formula  symmetry  case  theory  remark  result
ordinary near-interface As–As bond in Al$_{2}$O$_{3}$/In$_{0.5}$Ga$_{0.5}$As(001) (As-terminated substrate)  -  1.2 Å into the In0.5Ga0.5As from interface 1, the upper As-terminated (001) face of In0.5Ga0.5As against Al2O3, total charge 0, reaction: among the atoms of As-As + H2, a step that breaks As-As and H-H and forms As-H and As-H  r2SCAN meta-GGA  one path at one site in one model; a more direct path may be much lower; not checked against measurements  apparent activation energy relative to the separated neutral site and gas-phase H$_{2}$ 1.17 eV
the reaction cyclo[CH2CHCHCHCHCH]* → C6H6* + H* on Ir(211)  -  -  optB88-vdW//rev-vdW-DF2  not checked against measurements  ΔE$_{rxn}$ (species adsorbed separately) -0.40 eV
BN  #216  Mg on the B site  DD-RSH-CAM  this method missed its lab check on levels  zero-phonon line energy E$_{ZPL}$ for capture of an electron by the defect with charge 0 5.33 eV; Franck-Condon shift d$_{FC}$ for capture of an electron by a center of charge 0 0.54 eV; ⟨ħω⟩ (e⁻ capture, initial q = 0) 137 meV; lower bound on the HR factor for electron capture at charge 0 3.9; classical nonradiative multiphonon (NMP) barrier for electron capture in charge state 0 10.68 eV; peak photon energy emitted if electron capture by the 0 charge state is radiative 4.79 eV
amorphous InGaZnO$_{4}$ (a-InGaZnO$_{4}$)  -  O atom (bonded to 1 In and 2 Zn; 3.10 Å from the defect) at interstitial H (charge +1; as a hydroxyl; nearest metals Zn at 2.4 Å, Zn at 2.5 Å, Zn at 2.5 Å, In at 2.7 Å and Ga at 2.9 Å)  r2SCAN meta-GGA  not checked against measurements; a learned potential made the glass; without the cell's charged background, about 0.2 eV higher per unit of positive charge; with the core hole its sign may differ  initial-state chemical shift of the O 1s binding energy from its mean in the defect-free film -0.60 eV; initial-state ΔBE(O 1s) vs. the same atom without the defect 0.09 eV
anatase TiO$_{2}$ co-doped with 1 Ba substituting for Ti and 2 interstitial H per 16 formula units  -  relaxed to zero stress, lowest-energy configuration sampled, SG C2  r²SCAN+rVV10  not checked against measurements  average bond length d$_{av}$ of Ti 1.940 angstrom; minimum first-shell bond length R$_{min}$ of Ti 1.789 angstrom; ECN of Ti 5.7; max. Ti displacement from ideal site 0.29 angstrom; average bond length d$_{av}$ of Ba 2.518 angstrom; minimum first-shell bond length R$_{min}$ of Ba 2.471 angstrom
Mo(C$_{2}$H$_{4}$)Cl$_{4}$* → MoCl$_{4}$* + C$_{2}$H$_{4}$* on Mo(110)  -  -  optB88-vdW//rev-vdW-DF2  the same calculation in rev-vdW-DF2 missed its lab check; no saddle was found on the path  ΔE$_{max}$ of the proposed path vs. adsorbed reactant 0.69 eV
CH$_{3}$NH$_{2}$* → CH$_{3}$NH* + H* on Al/Ni-terminated NiAl(110)  -  -  optB88-vdW//rev-vdW-DF2  the same calculation in rev-vdW-DF2 missed its lab check  activation energy from the adsorbed reactant 1.11 eV; transition-state energy referenced to the vapour-phase reactant 0.01 eV
cleavage of the Si–N bond by aqueous HF$_{2}$⁻ in the Si(OH)$_{3}$-NHSi(CH$_{3}$)$_{3}$ cluster model of SiCN  -  extra explicit waters: 3, etchant: 1 M, mechanism: associative  PBE0-D3(BJ)/SMD//B3LYP-D4  this method missed its lab check  reactant-complex free energy at 25 °C, referenced to the free reactants 10.9 kJ mol⁻¹; relative Gibbs energy of TS1 (Si-F formation, 25 °C, separated reactants taken as zero) 49.2 kJ mol⁻¹; Gibbs energy of the addition intermediate at 25 °C measured from the isolated reactants 2.2 kJ mol⁻¹; G$_{rel}$(TS2) at 25 °C (Si–N bond rupture, isolated reactants = 0) 10.1 kJ mol⁻¹; ΔG of the product complex vs. separated reactants (25 °C) -28.8 kJ mol⁻¹
amorphous HfO2 with 6.7 OH per nm²  -  reaction [C5H7O2]* + Hf(NEtMe)4 → NEtMe* + [C5H7O2]Hf(NEtMe)3* (Hf(NEtMe)4 = tetrakis(ethylmethylamido)hafnium) at a full inhibitor layer of acetylacetone (enol) (bound by Hacac + OH* → C5H7O2* + H2O; 3.3 per nm²), 1.19 nm² cell  ωB97M-V//r²SCAN+rVV10  not checked against measurements; a higher saddle may lie on the way; an unconfirmed saddle; one patch of a glass that a learned potential made  transition-state energy relative to the separated reactants 1.41 eV
Pt  Fm-3m  B migration by the interstitial mechanism  PBEsol on rescaled r²SCAN geometries  the same calculation in r2SCAN missed its lab check on diffusivities; run without spin, though r2SCAN would give the crystal moments  migration energy for three-dimensional diffusion excluding zero-point energy 1.34 eV; energy barrier to diffusion in 3D with zero-point vibrational energy from r2SCAN 1.33 eV
SiH$_{4}$ adsorbed on the clean α-Al$_{2}$O$_{3}$(1-102) surface  -  intact molecule, surface coverage 0.82 nm^-2  HSE06-D3//r²SCAN+rVV10  not checked against measurements  E$_{ads}$ (negative for stable adsorption) -1.03 eV
wurtzite-type Al$_{0.75}$Sc$_{0.25}$N with calcium substituted on 2.08% and hafnium on 2.08% of the cation sites  -  fully relaxed, single Al$_{34}$Sc$_{12}$HfCaN$_{48}$ SQS, single domain  r2SCAN meta-GGA  the same calculation in r2SCAN+rVV10 missed its lab check  33 component of the piezoelectric strain tensor d 14.5 pm/V; 31 component of the piezoelectric strain tensor d -5.5 pm/V; 15 component of the piezoelectric strain tensor d -2.8 pm/V; film piezoelectric modulus d33,f under substrate clamping, along c 8.87 pm/V
amorphous In-Ga oxide (In:Ga = 1:1)  -  O atom (bonded to 3 In and 1 Ga; 3.95 Å from the defect) at interstitial H (charge -1; as H on metal; nearest metals Ga at 1.7 Å, In at 2.0 Å, Ga at 3.3 Å, In at 3.3 Å and In at 3.4 Å)  HSE06 on r²SCAN geometries  such values missed their lab check; a learned potential made the glass; usually not the lowest form at this charge  ¹⁷O quadrupolar coupling constant C_Q -3.33 MHz
SiI$_{2}$OC(CH$_{3}$)(CHC(CH$_{3}$)(O))* → acac* + SiI$_{2}$* on the Ru/Si-terminated (110) surface of CsCl-type RuSi  -  acac: acetylacetonate  harmonic transition-state theory on rev-vdW-DF2  this method missed its lab check on barriers  log10(k$_{f}$/s⁻¹) at 200 °C 1.6; log10(k$_{f}$/s⁻¹) at 300 °C 3.5; log10(k$_{f}$/s⁻¹) at 400 °C 4.8; base-10 logarithm of the per-site reverse rate constant in s⁻¹ at 300 °C and unit coverages 9.4
D019 Mg$_{0.25}$Cd$_{0.75}$  #194  r2SCAN-relaxed structure  PBEsol + Boltzmann transport with a constant mean free path  the same calculation in r2SCAN missed its lab check  apparent carrier concentration from the magnitude of the mean Hall coefficient at 295 K 6.93 ×10²² cm⁻³; Hall mobility at 295 K normalized to a 1 nm mean free path 0.769 cm2/V·s
ZnTe  #216  90° partial dislocation of Shockley type, Burgers vector 1/6⟨112⟩, line along ⟨110⟩, glide plane (111), core structure: glide set, unreconstructed, dipole array with cores 20 Å apart  r2SCAN meta-GGA  not checked against measurements  θ$_{min}$ at the Zn core 89 deg; max. bond angle, Zn dislocation core 121 deg; minimum relative change in atomic Voronoi volume at the Zn core, relative to bulk -4.2 %; most positive relative deviation of an atom's Voronoi cell volume from its bulk value at the Zn core 13.2 %
Pca2₁ ZrO$_{2}$ with Sc on 6.25% and Ta on 6.25% of the cation sites  -  zero pressure, one Zr$_{28}$Sc$_{2}$Ta$_{2}$O$_{64}$ SQS  r2SCAN meta-GGA  not checked against measurements  polycrystalline bulk modulus in the Hill approximation 201 GPa; G$_{VRH}$ 105 GPa
Cu  Fm-3m  F on Cu's site, 108-site supercell  r2SCAN meta-GGA  not checked against measurements  formation energy difference E$_{f}$(F_i) − E$_{f}$(this site), with any replaced atom at its bulk chemical potential 0.93 eV
β-ZrF$_{4}$ (-111) surface  -  reaction Zr* + 4 F* + SiCl4(g) → Zr vacancy + ZrF3Cl(g) + SiFCl3(g) at a top Zr atom (originally bonded to 6 F), cell area 1.80 nm²  HSE06-D3(BJ)//r²SCAN+rVV10  r2SCAN+rVV10 missed its lab check on which materials etch  overall reaction energy per removed atom 2.13 eV
one Sn adatom on defective free-standing monolayer 1T-PtSe$_{2}$ (one Pt vacancy)  -  TS for passing through the sheet  r²SCAN+rVV10  -  z − z$_{mid}$, with z$_{mid}$ the mid-plane of the sheet -1.48 angstrom; Q$_{B}$(Sn) 0.85 e; Hirshfeld moment on Sn 0.08 μB; net spin moment 2 μB; closest Sn–Pt distance 2.63 angstrom; closest Sn–Se distance 2.71 angstrom
Pca2₁ HfO$_{2}$ with In on 3.12% and Ta on 3.12% of the cation sites  -  σ = 0, Hf$_{30}$InTaO$_{64}$ SQS (one configuration), monodomain, direction 1 = longest axis, direction 3 = +P defined from the fluorite structure  r²SCAN+rVV10  not checked against measurements  elastic tensor component C$_{44}$ 98 GPa; elastic tensor component C$_{55}$ 97 GPa; elastic tensor component C$_{66}$ 139 GPa
gaseous Mn(CO)3  -  name: tricarbonylmanganese  PBE0-D3(BJ)//ωB97X-D3(BJ)  -  ionization energy (adiabatic) 6.68 eV
sinoite (Si$_{2}$N$_{2}$O)  -  pair made of a N antisite on the O site and an O-site vacancy, charge +2, spin 1/2, about Cs symmetry, nucleus: Si with 1 O at 1.61 Å and 3 N at 1.70 to 1.75 Å, 4.18 Å from the atom with the most spin, mean of 2 alike  r²SCAN on HSE06 geometries  -  local spin population from Voronoi analysis 0.003 electrons
aqueous [Co(HSO4)(H2O)5]⁺  -  octahedral, quartet, ligand bound by 1 sulfuryl O, protonated at sulfuryl O; ligand, in any protonation state: sulfate  B3LYP-D4/C-PCM with no outer waters  -  bond length from Co to the ligand's sulfuryl O 2.108 Å; min. Co–water bond length 2.105 angstrom; maximum Co–O distance to coordinated water 2.186 angstrom
ZrSiO$_{4}$  #141  oxygen divacancy, charge 0, atom: O with 1 Si at 1.64 Å and 2 Zr at 2.14 to 2.21 Å, 2.4 Å from the defect  r2SCAN meta-GGA  the vacancy's electrons may be shared out unevenly  QTAIM atomic charge of O in the ground state -1.50 e; change in O Bader charge relative to the perfect crystal -0.02 e
one adsorbed Cu atom on an Hf(0001) substrate  -  -  DFT (PBEsol)  the same calculation in r2SCAN+rVV10 missed its lab check on barriers  hopping barrier along the easiest diffusion direction 0.118 eV
gaseous SiMe3(OH)⁺  -  doublet, cation of: hydroxytrimethylsilane  ωB97X-D3(BJ)  -  shortest central atom–ligand distance d(Si–C) 1.835 angstrom; longest Si–C distance from the central atom to a ligand 2.216 angstrom; Si–O distance 1.608 angstrom; C-Si-C bond angle (min.) 99 deg; widest C–Si–C angle 122 deg; smallest angle between Si–C and Si–O bonds at the same Si atom 99 deg
amorphous multicomponent oxide with In, Ga and Zn cations in a mole ratio of 4:1:1  -  Ga atom (bonded to 5 O at 1.88 to 2.07 Å), sample 1, generated by quenching, no defect introduced  r²SCAN with semicore states  such values missed their lab check; a learned potential made the glass; the sign means little, as η is near 1  gallium-71 quadrupolar coupling C_Q 9.5 MHz
rutile SnO$_{2}$  #136  -  HSE06 hybrid DFT  -  O–Sn interatomic distance (3 closest Sn neighbours) 2.06 angstrom; radial force constant k$_{r}$ between O and each of its 3 nearest Sn neighbours 7.6 eV/Å²; interatomic distance between O and the closest other O atom 2.61 angstrom; O–O bond-stretching force constant k (closest O atom) 5.0 eV/Å²
amorphous multicomponent oxide with In, Ga and Zn cations in a mole ratio of 5:1:3  -  O atom (bonded to 3 In; 3.94 Å from the defect) at an O vacancy holding two H (charge 0; as two H on metals; the missing O was bonded to 2 In and 1 Zn; nearest metals In at 2.1 Å, In at 2.1 Å, Zn at 2.2 Å, In at 3.2 Å and Zn at 3.2 Å)  r2SCAN meta-GGA  such values missed their lab check; a learned potential made the glass  ¹⁷O quadrupolar coupling constant C_Q 2.35 MHz; EFG asymmetry parameter η 0.06
clean w-ZnO(10-10)  -  etch step CH3F(g) → CH3 (on 1 O) + F (on 2 Zn) (CH3F breaking its C-F bond), in-plane cell area of 1.34 nm²  r²SCAN+rVV10  -  E$_{HOMO}$ − E$_{vac}$ of the slab before reaction -5.91 eV; lowest unoccupied level of the slab relative to the vacuum level before reaction -4.68 eV; μ$_{⊥}$(TS) − μ$_{⊥}$(initial surface) per cell, positive toward the vacuum 0.13 e Å
Si(001)-(2×1) with SB steps lacking rebonded edge atoms and H passivation away from the reaction site  -  reaction Si2H5* + H* → SiH2* + SiH4(g) (elimination from an adsorbed fragment; the group's SiH3 leaves with the other site's H) at two neighbouring atoms of a step's edge (Si-Si2H5 and Si-H), surface supercell of 4.73 nm²  HSE06-D3(BJ)//r²SCAN+rVV10 with a CCSD(T) cluster correction  not checked against measurements  energy change of reaction, final state = separated products 1.22 eV; ΔE(ads. products), pre-desorption reaction energy 2.52 eV